{"compound": "lithium hydrosulfide (LiSH)", "space_group": "No. 54", "measured": "LiSH (phase not stated): formation enthalpy -0.869 eV/atom (298 K)", "method": "r2SCAN+rVV10", "E_f [eV atom⁻¹]": -0.87}
{"compound": "scandium(III) sulfide (Sc2S3)", "space_group": "No. 70", "system": "P dopant on a S site", "method": "r2SCAN, against HSE06's band edges", "donor energy level below the bottom of the conduction band [eV]": 1.23, "min(ET − EV, EC − ET) for the deepest defect level [eV]": 0.79, "EA − EV [eV]": 0.79, "classical capture barrier height in the configuration coordinate diagram [eV]": 0.29, "acceptor-related emission peak energy [eV]": 0.74}
{"compound": "HfTi2O6", "space_group": "No. 60", "method": "the study of doping limits (r2SCAN, against HSE06's band edges)", "p-type pinning level E_pin − E_VBM [eV]": 1.64, "upper limit of the Fermi level under n-type doping, measured down from the CBM [eV]": 0.12}
{"compound": "TiZn4", "space_group": "R-3m", "method": "r2SCAN", "E_f [eV atom⁻¹]": -0.07}
{"compound": "FeCo7", "space_group": "No. 225", "method": "r2SCAN+rVV10", "maximum local moment m_max [μB]": 2.91, "magnetic polarization J [T]": 2.07, "abs((N_↑ − N_↓)/(N_↑ + N_↓)) at EF [%]": 59, "energy gain of the FM state over the most stable alternative spin configuration [meV per magnetic atom]": 162}
{"compound": "TiAl2", "space_group": "Cmmm", "system": "(131) surface", "method": "r2SCAN", "remark": "on (131), next to Ti", "r2SCAN H2O* dissociation barrier [eV]": 0.44, "DFT-r2SCAN transition-state energy for bond cleavage in H2O [eV]": -0.267}
{"compound": "BaV4O8", "space_group": "No. 12", "method": "r2SCAN+U", "remark": "the magnetic order is undecided", "magnetic moment [μ_B/atom]": 0.46}
{"compound": "Ag2CdSiTe4", "space_group": "No. 121", "method": "HSE06 with spin-orbit coupling where it matters, at 300 K", "hole density-of-states effective mass (HSE06) [m_0]": 0.36}
{"compound": "CuMn2O5", "space_group": "No. 15", "method": "r2SCAN+U+rVV10", "E_f [eV atom⁻¹]": -1.51}
{"compound": "ScFe4Al8", "space_group": "I4/mmm", "system": "neutral Fe vacancy, Fe-rich", "method": "r2SCAN", "energy of formation [eV]": 1.91}
{"compound": "W23Rh48P", "space_group": "Pm", "system": "no spin", "method": "r2SCAN", "E_f [eV atom⁻¹]": -0.26}
{"compound": "Zr5NbC5", "space_group": "C2/m", "system": "dilute N solute", "method": "PBEsol", "solution energy of N on the C site [eV]": -3.20, "ΔH_sol(N on C site) at saturation [eV]": 0.24, "volume change per N atom substituting for C [Å3]": -1.7}
{"compound": "rocksalt titanium carbide(100)", "space_group": "No. 225", "method": "r2SCAN", "remark": "on (100), with the saddle 0.03 eV below the gas", "H2O dissociation barrier starting from the gas-phase molecule at the r2SCAN level [eV]": 0.00}
{"compound": "Ru2Ir3", "space_group": "C2/c", "system": "(22-1) surface", "method": "r2SCAN", "WF [eV]": 5.27}
{"compound": "Zr2AsTe2", "space_group": "R-3m", "method": "LDA", "rigidity modulus [GPa]": 34, "modulus of elasticity in tension [GPa]": 84}
{"compound": "Sr23InZr4O32", "space_group": "No. 65", "method": "r2SCAN0", "mass per unit volume [g/cm^3]": 4.86, "formation energy with respect to competing phases [meV per atom]": 54}